Simulation summary

RbCdClBr2 [No. 11], (001) biaxial strain, ε = +1.5%
functional: PET-OMAD-S (machine-learned potential)
strain energy: 0.834 meV per atom
mean in-plane stress σ∥ (positive = tensile): 0.271 GPa

LaInSi2 [P-3m1], -4.5% biaxial strain in the (11-20) plane, other dimensions held
functional: PET-OMAD-S (machine-learned potential)
strain energy: 48.77 meV per atom
mean in-plane stress σ∥ (positive = tensile): -8.636 GPa

Sc4TiO8 [C2/m], +0.75% biaxial strain in the (010) plane
functional: rigid-ion Morse (force field)
remark: doubtful: it relaxed to a cell whose proportions differ from the given one's by over 8%
strain energy: 1.120 meV per atom
mean in-plane stress σ∥ (positive = tensile): 1.811 GPa

CdZn5S4Se2 [No. 156], sheared by +1.12% between the [11-20] and [1-100] axes
functional: r2SCAN meta-GGA
strain energy: 0.241 meV per atom
σ_shear: 0.322 GPa

tetragonal PbTiO3, +0.75% uniaxial strain parallel to [110]
functional: WC
strain energy: 0.409 meV per atom
uniaxial tensile stress (negative in compression): 1.490 GPa

C [No. 227], sheared by +2.25% between the [001] and [110] axes
functional: DFT-LDA
strain energy: 5.164 meV per atom
σ_shear: 13.35 GPa

CdHg5S4Te2 [No. 156], +1% uniaxial strain parallel to [11-20]
functional: GGA-PBEsol
strain energy: 0.374 meV per atom
uniaxial tensile stress (negative in compression): 0.423 GPa

L12 MnNi3, +1.6% equibiaxial strain in (001), other strain components zero
functional: MACE-MPA-0 (machine-learned potential)
strain energy: 7.489 meV per atom
mean in-plane stress σ∥ (positive = tensile): 6.288 GPa

Sr5MgO6 [No. 12], (100) biaxial strain, ε = +1%
functional: r2SCAN meta-GGA
strain energy: 1.924 meV per atom
mean in-plane stress σ∥ (positive = tensile): 1.909 GPa

AlB2N3 [No. 156], +1% uniaxial strain parallel to [11-20]
functional: PET-OMAD-S (machine-learned potential)
strain energy: 1.132 meV per atom
uniaxial tensile stress (negative in compression): 4.804 GPa

Ga3VO7 [No. 160], (11-20) biaxial strain, ε = +1%
functional: r2SCAN meta-GGA
strain energy: 1.749 meV per atom
mean in-plane stress σ∥ (positive = tensile): 2.369 GPa

Y6C3Se2S [No. 12], (001) biaxial strain, ε = +0.5%
functional: PET-MAD-S 1.6 (machine-learned potential)
strain energy: 0.588 meV per atom
mean in-plane stress σ∥ (positive = tensile): 0.967 GPa